{"compound": "amorphous Al40Si30Y30 oxynitride with 12% N", "method": "r2SCAN+rVV10", "remark": "a learned potential made the glass", "k_min(300 K) in the Cahill-Pohl model [W m⁻¹ K⁻¹]": 1.1, "Cahill-Pohl lower limit to the thermal conductivity at high T [W m⁻¹ K⁻¹]": 1.4, "longitudinal wave velocity [km/s]": 6.47, "shear sound velocity [km/s]": 3.43}
{"compound": "amorphous Ge₀.₅S₀.₅", "method": "r2SCAN", "remark": "a learned potential made the glass", "dielectric constant κ (static)": 19.711}
{"compound": "amorphous Ga43Ge30Zn27 oxide", "method": "r2SCAN+rVV10", "remark": "a learned potential made the glass", "density ρ [g/cc]": 5.04}
{"compound": "amorphous B70Si30 oxide", "method": "r2SCAN+rVV10", "remark": "a learned potential made the glass", "harmonic heat capacity at 500 K [J/g·K]": 1.13, "harmonic heat capacity at 600 K [J/g·K]": 1.22}